Computed values

- Zr in place of one Ta atom in the top plane of the Ta(110) surface: rev-vdW-DF2 h_Zr above the clean-surface top atomic plane 0.24 angstrom, Zr offset from the lattice site 0.24 angstrom, d_min(Zr–Ta) 2.94 angstrom, net Bader charge of Zr 0.67 e, Δr_max (host atoms) 0.08 angstrom
- single Zr-for-Si substitution in the terminating Si plane of PtSi(011), lattice parameters b < a < c: rev-vdW-DF2 h_Zr above the clean-surface top atomic plane 0.31 angstrom, Zr offset from the lattice site 0.34 angstrom, d_min(Zr–Pt) 2.66 angstrom, d_min(Zr–Si) 2.93 angstrom, net Bader charge of Zr 1.49 e, Δr_max (host atoms) 0.06 angstrom